Simulation summary

solid AsF5, molecular crystal, space group P63/mmc, 2 formula units per primitive cell
functional: r2SCAN-D4//rev-vdW-DF2
remark: the same calculation in rev-vdW-DF2 missed its lab check on differences between like compounds
static sublimation energy (no vibrations): 40.6 kJ/mol
sublimation enthalpy at 298 K: 35.6 kJ/mol
D4 dispersion part of the static sublimation energy: 18.6 kJ/mol

In_Ti point defect 4.2 Å beneath the Al-terminated (110) surface of γ-TiAl, indices of the four-atom cell
functional: BEEF-vdW on rescaled rev-vdW-DF2 geometries
remark: the same calculation in rev-vdW-DF2 missed its lab check on pure metals
substitution energy (In taken from gaseous InH3 minus 3/2 H2, Ti returned to solid Ti): -0.90 eV

F/a-Al2O3 at 7.2 F atoms nm⁻², N atom (bonded to 2 C, and to Al of the surface) of intact adsorbed pyridine, coverage 0.90 per nm²
functional: HSE06 ΔSCF on r2SCAN+rVV10 geometries
remark: its lab check passed, but had no case like this; one small patch, and a learned potential made the glass; the surface is metastable, as it has a lower form
core-level N 1s binding energy (from the vacuum level of the adsorbate-free surface, calibrated to one measured line): 406.82 eV

Si(100)-(2×1), with one NH2 and one H on each dimer, and every NH2 on the same side of the row, reaction N-H* + MoO2Cl2 → N-MoO2Cl* + HCl (first ligand exchange), 1.18 nm² cell
functional: transition-state theory on HSE06-D3(BJ)//r2SCAN+rVV10
remark: r2SCAN+rVV10 missed its lab check on barriers; the products lie above the transition state
log10 of the rate constant of crossing the barrier in s⁻¹ (from the adsorbed state, 100 °C): 6.5
log10 of the rate constant of crossing the barrier in s⁻¹ (from the adsorbed state, 200 °C): 7.7
log10 of the rate constant of crossing the barrier in s⁻¹ (from the adsorbed state, 300 °C): 8.5
log10 of the rate constant of crossing the barrier in s⁻¹ (from the adsorbed state, 400 °C): 9.1

amorphous SiO2 with 4.1 OH per nm², reaction [C5H9O2]* + Hf(NMe2)4 → NMe2* + [C5H9O2]Hf(NMe2)3 (Hf(NMe2)4 = tetrakis(dimethylamido)hafnium) at a full inhibitor layer of pivalic acid (bound by tBuCOOH + OH* → C5H9O2* + H2O; 2.8 per nm²), 1.45 nm² cell, gas at 10 Pa
functional: transition-state theory on r2SCAN+rVV10
remark: not checked against measurements; an unconfirmed saddle; one patch of a glass that a learned potential made; the slab has a lower form; with estimated vibrations
log10 of the prefactor of the reaction from the adsorbed state in s⁻¹ (250 °C): 7.8
log10 of the rate constant of the reaction from the adsorbed state in s⁻¹ (250 °C): -8.0

electron-impact cracking of CHBr2 gas to CBr2⁺ + H + 2e⁻
functional: ωB97M-V//ωB97X-D3(BJ)
remark: not checked against measurements
thermochemical threshold energy at 0 K: 12.53 eV

gaseous Ir(EtCp)(CO), name: carbonyl(ethylcyclopentadienyl)iridium
functional: binary-encounter-Bethe (BEB) theory on Hartree-Fock orbitals with an ωB97M-V threshold
remark: not checked against measurements; Hartree-Fock's electronic state may differ from DFT's; a ground state's spin is unsure
peak total electron-impact ionization cross section: 23.8 Å²
electron energy at the peak of the ionization cross section: 78 eV

subsurface F interstitial in Mo(110), 1.8 F atoms/nm², most stable site 2.15 to 4.3 Å deep
functional: RPBE on rescaled rev-vdW-DF2 geometries
remark: the same calculation in rev-vdW-DF2 missed its lab check on pure metals
absorption energy (F taken from gaseous HF minus ½ H2, negative if exothermic): 4.39 eV
energy relative to F on the surface: 5.40 eV

non-crystalline In–Ga–Zn oxide with [In]:[Ga]:[Zn] = 1:3:6, O atom (neighbours Zn at 1.88 Å (which has 4 O), Zn at 1.97 Å (5 O), Zn at 2.01 Å (4 O), Ga at 2.15 Å (5 O); 3.74 Å from the defect) at interstitial H (charge -1; as H on metal; nearest metals Zn at 1.6 Å, Zn at 1.7 Å, Zn at 2.7 Å, Zn at 3.0 Å and Zn at 3.0 Å)
functional: LAK on r2SCAN geometries
remark: such values missed their lab check; a learned potential made the glass; usually not the lowest form at this charge
quadrupole coupling C_Q of ¹⁷O: 2.64 MHz
field-gradient asymmetry η: 0.70

reaction Rh(acac)* + H* → Rh* + Hacac* on Rh(211), Hacac: acetylacetone (enol), acac: acetylacetonate
functional: r2SCAN+rVV10//rev-vdW-DF2
remark: the same calculation in rev-vdW-DF2 missed its lab check; the saddle is only one stage's, and another may be higher; DFT didn't follow the whole path; the slab's lower magnetic state isn't used
activation barrier from the separately adsorbed reactants: 1.16 eV

(2×1)-reconstructed Si0.5Ge0.5(100) with each dimer atom capped by one H, reaction Ge-H* + Si2H6 → Ge-SiH2(SiH3)* + H2, 1.22 nm² cell, gas at 10 Pa
functional: transition-state theory on HSE06-D3(BJ)//r2SCAN+rVV10
remark: r2SCAN+rVV10 missed its lab check on sticking probabilities; one random arrangement of the alloy
log10 of the net rate per site in s⁻¹, ignoring competing reactions (150 °C): -16.5
log10 of the net rate per site in s⁻¹, ignoring competing reactions (250 °C): -13.2
log10 of the net rate per site in s⁻¹, ignoring competing reactions (350 °C): -10.9
log10 of the net rate per site in s⁻¹, ignoring competing reactions (450 °C): -9.3

capacitor at V = 0 (film: wurtzite ZnO (0001), both electrodes: NbN (111) with N termination), 8 cation planes thick, rock-salt NbN strained to fit the film, abrupt single-domain model
functional: r2SCAN+rVV10
remark: not checked against measurements; an electrode reconstructed
out-of-plane strain in the film's middle (relative to the bulk at the same in-plane lattice): 0.0 %

IrF3 adsorbed on Si-terminated IrSi(011) (axes b < a < c)
functional: rev-vdW-DF2
remark: some starts fell apart, so it may be short-lived
shortest bond from adsorbate Ir to surface Si: 2.51 Å
shortest bond from adsorbate Ir to surface Ir: 2.74 Å
shortest bond from adsorbate F to surface Si: 1.74 Å
longest Ir-F bond length within the adsorbate: 2.09 Å

the gas-phase reaction SiHMe3 → SiHMe2 + Me
functional: a collision-limit estimate on ωB97M-V//PBE0-D3(BJ)
remark: not checked against measurements
log10 of an upper bound on the high-pressure rate constant in s⁻¹ (200 °C): -24.1
log10 of an upper bound on the high-pressure rate constant in s⁻¹ (300 °C): -16.6
log10 of an upper bound on the high-pressure rate constant in s⁻¹ (400 °C): -11.3

bixbyite In2O3, iron at the indium position, S6-symmetric In site, neutral, 5 unpaired electrons, 1e20 defects/cm³
functional: r2SCAN + T-matrix and Boltzmann transport
remark: this method missed its lab check; leaves out scattering by the defect's spin or reorientation
reduction of the lattice thermal conductivity at 300 K: 3.0 %
added thermal resistivity at 300 K: 2.3 m K/kW

GaNiLa [P2_1/c, No. 14], r2SCAN structure, axes a < b < c
functional: GGA-PBEsol
product ρλ of resistivity and mean free path (constant mean free path, from the conductivity's mean over directions): 26.4 ×10⁻¹⁶ Ω m²

Mo3Si [Pm-3n, No. 223], disorder due to antisite defects, long-range order parameter 0.75, where 1 is ordered and 0 random
functional: GGA-PBEsol
typical distance from Si to the nearest Si: 2.79 Å
typical distance from Si to the nearest Mo: 2.67 Å
typical distance from Mo to the nearest Mo: 2.43 Å

an adlayer of atomic Si on Cu(111), 0.9 nm² cell
functional: rev-vdW-DF2
remark: lies above a mixture of thinner and denser layers in rev-vdW-DF2
work function (4.4 per nm²): 4.92 eV
mean Bader charge per adsorbate (4.4 per nm²): 0.08 e
work function (6.7 per nm²): 4.86 eV
mean Bader charge per adsorbate (6.7 per nm²): 0.09 e
work function (8.9 per nm²): 4.84 eV
mean Bader charge per adsorbate (8.9 per nm²): 0.09 e

Pd-substituted Ru(0001) (one host atom replaced in the top layer)
functional: BEEF-vdW on rescaled rev-vdW-DF2 geometries
remark: the same calculation in rev-vdW-DF2 missed its lab check on pure metals
substitution energy (Pd taken from solid Pd, Ru returned to solid Ru): -0.26 eV
segregation energy (from the like site 4.2 Å deep, negative if this site is favored): -0.78 eV

monolayer WSe2 with an adsorbed Ru_6 cluster, lowest form found, unreacted with the surface
functional: GGA-PBEsol
remark: the same calculation in r2SCAN+rVV10 missed its lab check; rests on an intact structure that is metastable against reacting with the surface; its magnetic state differs between methods
energy to split into adsorbed clusters of 4 and 2 atoms: 4.14 eV

isolated neutral Ca–Bi atom pair, lowest electronic state found, relative to the separate atoms
functional: scalar-relativistic MP2
remark: not checked against measurements
interaction energy (0.9 Å apart): 306.1 eV
interaction energy (1 Å apart): 204.1 eV

clean GaN(10-10), band of the antisymmetric Ga-N stretch of NH bonded to three Ga (mixed with the skeletal bend at NH bonded to three Ga; 2 modes per cell) at the reacting site after the step H2O(g) → OH* + H* (at two bonded surface atoms (bare Ga and bare N)), 1.3 nm² cell
functional: r2SCAN+rVV10
remark: the product may have lower forms; less sure, as it couples to atoms that were held
share of the named motion in the band: 63 %

bare non-crystalline InGaZnO4, surface Zn atom (bonded to 3 O; 1.9 Å below the surface's top heavy atom; one of 2 alike)
functional: PBEsol ΔSCF on r2SCAN+rVV10 geometries
remark: its lab check passed, but had no case like this; one small patch, and a learned potential made the glass; its calibration, in a metal, may not carry over
core-level Zn 2p3/2 binding energy (from the vacuum level, calibrated to one measured line): 1027.95 eV

Cu2O(100) with a bridging OH density of 5.6 nm⁻², as a model of the native oxide on Cu, reaction C6H6N* + H2O → aniline + OH* at a full inhibitor layer of aniline (bound by aniline + OH* → C6H6N* + H2O; 4.2 per nm²), 1.43 nm² cell
functional: HSE06-D3(BJ)//r2SCAN+rVV10
remark: r2SCAN+rVV10 missed its lab check on layers' densities and losses; a higher saddle may lie on the way; an unconfirmed saddle; the top comes before the co-reactant splits
activation barrier (from the adsorbed state): 1.39 eV
transition-state energy (relative to the separated reactants): 1.07 eV